Simulation summary

Within rev-vdW-DF2, the AlCl3–Cl bond-breaking step AlCl4* → AlCl3* + Cl* on Al-terminated D023-ZrAl3(110) (remark: this method puts whole depositions too far uphill) is found to have a ΔE$_{rxn}$ (species adsorbed separately) of -0.42 eV.